Relaxed structures from a DFT study of Al(dmap) adsorbed on Al/Cu-terminated η2-CuAl(001) (axes b < c < a)

They can include metastable forms and reference structures, such as a clean host or a free molecule. Learned potentials proposed many of the starting structures, and made any amorphous part.

A slab (Al61C5Cu55H12NO), relaxed in rev-vdW-DF2 with the first 80 atoms held:
135
Lattice="11.861 0 0 -5.7262 10.3872 0 0 0 30" pbc="T T F"
Al 3.222 1.439 6
Cu 5.719 1.651 6.026
Al -0.295 3.516 6
Cu 2.202 3.728 6.026
Al 8.048 5.594 6
Cu -1.315 5.806 6.026
Al 4.531 7.671 6
Cu 7.028 7.883 6.026
Al 1.013 9.749 6
Cu 3.511 9.961 6.026
Al 8.217 1.863 6.053
Al 4.699 3.94 6.053
Al 1.182 6.018 6.053
Al -2.335 8.095 6.053
Al 6.008 10.173 6.053
Cu 1.074 1.818 7.314
Cu 9.417 3.895 7.314
Cu 5.9 5.973 7.314
Cu 2.382 8.05 7.314
Cu -1.135 10.128 7.314
Cu 10.333 1.429 7.399
Cu 6.815 3.507 7.399
Cu 3.298 5.584 7.399
Cu -0.219 7.662 7.399
Cu -3.737 9.739 7.399
Al 5.745 1.694 8.638
Al 2.228 3.772 8.638
Al -1.29 5.849 8.638
Al 7.054 7.926 8.638
Al 3.536 10.004 8.638
Al 2.954 0.985 8.86
Al -0.563 3.063 8.86
Al 7.78 5.14 8.86
Al 4.263 7.217 8.86
Al 0.745 9.295 8.86
Al 0.163 0.276 9.083
Al 8.507 2.353 9.083
Al 4.989 4.431 9.083
Al 1.472 6.508 9.083
Al -2.046 8.586 9.083
Cu 7.436 0.541 10.321
Cu 3.919 2.618 10.321
Cu 0.401 4.696 10.321
Cu -3.116 6.773 10.321
Cu 5.227 8.851 10.321
Cu 4.834 0.152 10.406
Cu 1.317 2.229 10.406
Cu -2.201 4.307 10.406
Cu 6.143 6.384 10.406
Cu 2.625 8.462 10.406
Al 9.552 0.107 11.668
Cu 0.189 0.319 11.694
Al 2.686 0.531 11.72
Al 6.035 2.185 11.668
Cu 8.532 2.397 11.694
Al -0.832 2.608 11.72
Al 2.517 4.262 11.668
Cu 5.015 4.474 11.694
Al 7.512 4.686 11.72
Al -1 6.34 11.668
Cu 1.497 6.551 11.694
Al 3.995 6.763 11.72
Al -4.518 8.417 11.668
Cu -2.02 8.629 11.694
Al 0.477 8.841 11.72
Cu 7.404 0.486 12.982
Cu 3.886 2.564 12.982
Cu 0.369 4.641 12.982
Cu -3.148 6.718 12.982
Cu 5.195 8.796 12.982
Cu 4.802 0.097 13.067
Cu 1.284 2.175 13.067
Cu -2.233 4.252 13.067
Cu 6.111 6.33 13.067
Cu 2.593 8.407 13.067
Al 0.214 0.362 14.305
Al 8.557 2.44 14.305
Al 5.04 4.517 14.305
Al 1.523 6.595 14.305
Al -1.995 8.672 14.305
Al 5.788 1.757 14.52
Al 2.262 3.832 14.528
Al -1.256 5.912 14.525
Al 7.093 7.972 14.56
Al 3.545 10.053 14.579
Al 2.981 1.031 14.746
Al -0.538 3.104 14.742
Al 7.827 5.162 14.739
Al 0.735 9.35 14.738
Al 4.301 7.265 14.783
Cu 10.294 1.272 16.085
Cu 6.741 3.352 16.056
Cu 3.208 5.434 16.077
Cu -0.322 7.524 16.058
Cu 5.467 9.273 16.082
Cu -3.852 9.632 16.073
Cu 7.689 0.974 16.171
Cu 4.177 3.052 16.157
Cu 0.656 5.14 16.164
Cu -2.861 7.203 16.165
Al 8.941 3.042 17.122
Al 5.425 5.13 17.128
Al 1.876 7.241 17.124
Al -1.662 9.298 17.127
Cu 3.047 1.141 17.245
Cu -0.473 3.225 17.234
Cu 7.88 5.26 17.246
Cu 0.789 9.445 17.245
Al 5.512 1.307 17.303
Al 1.974 3.347 17.261
Al -1.523 5.462 17.309
Cu 4.332 7.335 17.29
Al 0.568 0.959 17.427
Al 6.885 7.511 17.388
Al 3.223 9.679 17.468
Al 5.327 9.059 18.788
O 0.114 0.261 19.136
H 1.845 2.161 20.144
H -4.004 10.091 20.321
C 0.787 0.295 20.408
H 6.121 6.717 20.629
H 7.434 7.905 20.737
C 1.116 1.713 20.834
H 0.208 2.336 20.83
N 5.471 8.72 20.845
H 3.816 7.414 20.938
C 6.447 7.637 21.132
H 3.42 9.135 21.167
C 4.15 8.35 21.406
C 5.948 10.023 21.386
H 10.798 0.295 21.483
H 1.551 1.713 21.845
H 6.51 7.47 22.222
H 6.402 9.884 22.384
H 4.219 8.214 22.499

A slab (Al61C5Cu55H12NO), relaxed in rev-vdW-DF2 with the first 80 atoms held:
135
Lattice="11.861 0 0 -5.7262 10.3872 0 0 0 30" pbc="T T F"
Al 3.222 1.439 6
Cu 5.719 1.651 6.026
Al -0.295 3.516 6
Cu 2.202 3.728 6.026
Al 8.048 5.594 6
Cu -1.315 5.806 6.026
Al 4.531 7.671 6
Cu 7.028 7.883 6.026
Al 1.013 9.749 6
Cu 3.511 9.961 6.026
Al 8.217 1.863 6.053
Al 4.699 3.94 6.053
Al 1.182 6.018 6.053
Al -2.335 8.095 6.053
Al 6.008 10.173 6.053
Cu 1.074 1.818 7.314
Cu 9.417 3.895 7.314
Cu 5.9 5.973 7.314
Cu 2.382 8.05 7.314
Cu -1.135 10.128 7.314
Cu 10.333 1.429 7.399
Cu 6.815 3.507 7.399
Cu 3.298 5.584 7.399
Cu -0.219 7.662 7.399
Cu -3.737 9.739 7.399
Al 5.745 1.694 8.638
Al 2.228 3.772 8.638
Al -1.29 5.849 8.638
Al 7.054 7.926 8.638
Al 3.536 10.004 8.638
Al 2.954 0.985 8.86
Al -0.563 3.063 8.86
Al 7.78 5.14 8.86
Al 4.263 7.217 8.86
Al 0.745 9.295 8.86
Al 0.163 0.276 9.083
Al 8.507 2.353 9.083
Al 4.989 4.431 9.083
Al 1.472 6.508 9.083
Al -2.046 8.586 9.083
Cu 7.436 0.541 10.321
Cu 3.919 2.618 10.321
Cu 0.401 4.696 10.321
Cu -3.116 6.773 10.321
Cu 5.227 8.851 10.321
Cu 4.834 0.152 10.406
Cu 1.317 2.229 10.406
Cu -2.201 4.307 10.406
Cu 6.143 6.384 10.406
Cu 2.625 8.462 10.406
Al 9.552 0.107 11.668
Cu 0.189 0.319 11.694
Al 2.686 0.531 11.72
Al 6.035 2.185 11.668
Cu 8.532 2.397 11.694
Al -0.832 2.608 11.72
Al 2.517 4.262 11.668
Cu 5.015 4.474 11.694
Al 7.512 4.686 11.72
Al -1 6.34 11.668
Cu 1.497 6.551 11.694
Al 3.995 6.763 11.72
Al -4.518 8.417 11.668
Cu -2.02 8.629 11.694
Al 0.477 8.841 11.72
Cu 7.404 0.486 12.982
Cu 3.886 2.564 12.982
Cu 0.369 4.641 12.982
Cu -3.148 6.718 12.982
Cu 5.195 8.796 12.982
Cu 4.802 0.097 13.067
Cu 1.284 2.175 13.067
Cu -2.233 4.252 13.067
Cu 6.111 6.33 13.067
Cu 2.593 8.407 13.067
Al 0.214 0.362 14.305
Al 8.557 2.44 14.305
Al 5.04 4.517 14.305
Al 1.523 6.595 14.305
Al -1.995 8.672 14.305
Al 5.787 1.757 14.52
Al 2.262 3.833 14.527
Al -1.256 5.913 14.524
Al 7.092 7.969 14.564
Al 3.547 10.055 14.576
Al 2.981 1.031 14.745
Al -0.537 3.104 14.743
Al 7.828 5.161 14.739
Al 0.736 9.35 14.738
Al 4.298 7.266 14.782
Cu 10.294 1.272 16.086
Cu 6.741 3.352 16.057
Cu 3.207 5.434 16.078
Cu -0.323 7.524 16.058
Cu 5.468 9.272 16.081
Cu -3.852 9.632 16.072
Cu 7.688 0.974 16.169
Cu 4.178 3.052 16.157
Cu 0.655 5.139 16.163
Cu -2.862 7.203 16.165
Al 8.941 3.041 17.122
Al 5.426 5.131 17.13
Al 1.875 7.239 17.125
Al -1.662 9.298 17.127
Cu 3.048 1.142 17.244
Cu -0.473 3.225 17.235
Cu 7.881 5.26 17.246
Cu 0.789 9.445 17.245
Al 5.513 1.307 17.304
Al 1.974 3.347 17.258
Al -1.522 5.462 17.308
Cu 4.332 7.336 17.289
Al 0.57 0.96 17.425
Al 6.889 7.51 17.402
Al 3.225 9.677 17.458
Al 5.327 9.06 18.787
O 0.115 0.26 19.133
H 1.887 2.125 20.137
H -4.028 10.063 20.34
C 0.778 0.292 20.411
H 6.019 6.733 20.676
C 1.14 1.705 20.825
H 0.251 2.352 20.808
H 7.358 7.89 20.8
H 3.725 7.492 20.927
N 5.415 8.754 20.852
H 3.368 9.226 21.121
C 6.355 7.651 21.176
C 4.072 8.427 21.388
C 5.913 10.053 21.384
H 10.777 0.346 21.463
H 1.569 1.702 21.84
H 6.389 7.497 22.269
H 6.351 9.916 22.389
H 4.114 8.307 22.484

A slab (Al61C5Cu55H12NO), relaxed in rev-vdW-DF2 with the first 80 atoms held:
135
Lattice="11.861 0 0 -5.7262 10.3872 0 0 0 30" pbc="T T F"
Al 3.222 1.439 6
Cu 5.719 1.651 6.026
Al -0.295 3.516 6
Cu 2.202 3.728 6.026
Al 8.048 5.594 6
Cu -1.315 5.806 6.026
Al 4.531 7.671 6
Cu 7.028 7.883 6.026
Al 1.013 9.749 6
Cu 3.511 9.961 6.026
Al 8.217 1.863 6.053
Al 4.699 3.94 6.053
Al 1.182 6.018 6.053
Al -2.335 8.095 6.053
Al 6.008 10.173 6.053
Cu 1.074 1.818 7.314
Cu 9.417 3.895 7.314
Cu 5.9 5.973 7.314
Cu 2.382 8.05 7.314
Cu -1.135 10.128 7.314
Cu 10.333 1.429 7.399
Cu 6.815 3.507 7.399
Cu 3.298 5.584 7.399
Cu -0.219 7.662 7.399
Cu -3.737 9.739 7.399
Al 5.745 1.694 8.638
Al 2.228 3.772 8.638
Al -1.29 5.849 8.638
Al 7.054 7.926 8.638
Al 3.536 10.004 8.638
Al 2.954 0.985 8.86
Al -0.563 3.063 8.86
Al 7.78 5.14 8.86
Al 4.263 7.217 8.86
Al 0.745 9.295 8.86
Al 0.163 0.276 9.083
Al 8.507 2.353 9.083
Al 4.989 4.431 9.083
Al 1.472 6.508 9.083
Al -2.046 8.586 9.083
Cu 7.436 0.541 10.321
Cu 3.919 2.618 10.321
Cu 0.401 4.696 10.321
Cu -3.116 6.773 10.321
Cu 5.227 8.851 10.321
Cu 4.834 0.152 10.406
Cu 1.317 2.229 10.406
Cu -2.201 4.307 10.406
Cu 6.143 6.384 10.406
Cu 2.625 8.462 10.406
Al 9.552 0.107 11.668
Cu 0.189 0.319 11.694
Al 2.686 0.531 11.72
Al 6.035 2.185 11.668
Cu 8.532 2.397 11.694
Al -0.832 2.608 11.72
Al 2.517 4.262 11.668
Cu 5.015 4.474 11.694
Al 7.512 4.686 11.72
Al -1 6.34 11.668
Cu 1.497 6.551 11.694
Al 3.995 6.763 11.72
Al -4.518 8.417 11.668
Cu -2.02 8.629 11.694
Al 0.477 8.841 11.72
Cu 7.404 0.486 12.982
Cu 3.886 2.564 12.982
Cu 0.369 4.641 12.982
Cu -3.148 6.718 12.982
Cu 5.195 8.796 12.982
Cu 4.802 0.097 13.067
Cu 1.284 2.175 13.067
Cu -2.233 4.252 13.067
Cu 6.111 6.33 13.067
Cu 2.593 8.407 13.067
Al 0.214 0.362 14.305
Al 8.557 2.44 14.305
Al 5.04 4.517 14.305
Al 1.523 6.595 14.305
Al -1.995 8.672 14.305
Al -1.247 5.911 14.521
Al 7.086 7.984 14.534
Al 3.571 10.068 14.525
Al 5.782 1.73 14.57
Al 2.237 3.823 14.574
Al -0.573 3.118 14.738
Al 7.807 5.185 14.744
Al 4.288 7.26 14.742
Al 0.796 9.314 14.739
Al 2.984 1.032 14.778
Cu 10.231 1.292 16.06
Cu 4.16 3.035 16.071
Cu 6.702 3.398 16.067
Cu 3.254 5.43 16.081
Cu -0.294 7.507 16.058
Cu -3.827 9.588 16.081
Cu 7.69 0.971 16.164
Cu 0.654 5.13 16.172
Cu -2.856 7.209 16.158
Cu 5.484 9.295 16.164
Al 0.569 1.009 17.124
Al 8.892 3.067 17.123
Al 1.907 7.198 17.125
Al -1.605 9.293 17.122
Cu -0.517 3.214 17.245
Cu 7.874 5.299 17.242
Cu 4.353 7.385 17.232
Cu 0.848 9.415 17.247
Cu 3.027 1.111 17.284
Al -1.521 5.463 17.305
Al 6.806 7.508 17.277
Al 3.305 9.62 17.308
Al 5.59 1.276 17.43
Al 5.391 5.123 17.389
Al 1.921 3.442 17.453
Al 4.032 2.848 18.783
O 4.977 4.425 19.106
H 6.886 4.394 19.901
C 5.839 4.457 20.261
H 5.911 6.607 20.34
H 4.853 0.636 20.741
H 6.254 2.388 20.769
N 4.187 2.641 20.829
H 3.102 0.838 21.003
C 5.668 5.769 21.011
C 5.556 3.177 21.085
H 3.127 4.462 21.089
C 4.094 1.229 21.268
H 2.157 2.987 21.289
H 4.642 5.914 21.375
C 3.133 3.445 21.495
H 6.358 5.803 21.869
H 5.696 3.358 22.166
H 4.242 1.155 22.359
H 3.307 3.477 22.585
